Calculated properties

## Cu2Ti3TeP6O24 (space group R3), ε_biax = +3% in the (0001) plane
r2SCAN results
relative change in the (0001) interplanar spacing: -3.146 %

## 1T-SnSSe, ε_biax = -2.4% in the (0001) plane
PBE+D3(BJ) results
relative change in the (0001) interplanar spacing: 2.180 %

## ordered W0.5Mo0.5Te2 (space group P-3m1), ε_biax = -0.75% in the (0001) plane
rev-vdW-DF2 results
relative change in the (0001) interplanar spacing: 0.357 %

## Be2Mn (space group P6_3/mmc), ε_biax = +1.6% in the (0001) plane
PBEsol results
relative change in the (0001) interplanar spacing: -0.670 %

## μ-Nb6Co7 (space group R-3m), +2% biaxial strain in the (0001) plane
PBEsol results
relative change in the (0001) interplanar spacing: -1.436 %

## 1T-HfSe2, ε_biax = +1% in the (0001) plane
PBE+D3(BJ) results
relative change in the (0001) interplanar spacing: -0.400 %

## Y2Sc3Al2N7 (space group R3m), +1% biaxial strain in the (0001) plane
PBEsol results
relative change in the (0001) interplanar spacing: -0.434 %

## WSeTe (space group P-3m1), ε_biax = +2% in the (0001) plane
r2SCAN+D3(BJ) results
relative change in the (0001) interplanar spacing: -0.876 %